Within HSEsol, InScF6 in R-3 (remark: doubtful: it includes the strain energy of another functional's geometry) is found to have a formation energy referenced to the R-3c phases of InF3 and ScF3 of -0.821 meV atom⁻¹.